Simulation summary

amorphous InGaZnO4 of low density (5.24 g/cm³), 24 In atoms, defect-free, quenched sample 3 by r²SCAN with semicore states (remark: such values missed their lab check, which had only other elements; a learned potential made the glass) => mean absolute ¹¹⁵In quadrupolar coupling constant C_Q over all sites 244 MHz, average absolute ¹¹⁵In NQCC (C_Q) across the 15 sites bonded to 5 O atoms 263 MHz, average absolute ¹¹⁵In NQCC (C_Q) across the 7 sites bonded to 6 O atoms 193 MHz